Calculated properties

copper(I) telluride (Cu2Te) (Imm2) by GGA-PBE -> relative total energy (Fm-3m phase taken as zero) 6.94 meV per atom
tetragonal K2SnCl6 (P4/mnc) by GGA-PBEsol -> relative total energy (Fm-3m phase taken as zero) -5.31 meV per atom